DFT results

Formula & Case & Functional & Remark & Energy of the initial state relative to the neutral dangling bond alone, H2 in the gas and a hole at the valence edge of Al0.25Ga0.75N [eV] \\
\hline
dangling bond on an N atom bonded to two Al and one Ga, near Si$_3$N$_4$/polar-Al$_{0.25}$Ga$_{0.75}$N interfaces & 0.8 Å into the Al0.25Ga0.75N from interface 2, the N face, (000-1), of Al0.25Ga0.75N against Si3N4, total charge +1, reaction: N-H + H on an anion → bare N + H2 & DFT-r2SCAN & one path at one site in one model; not checked against measurements & -5.19 \\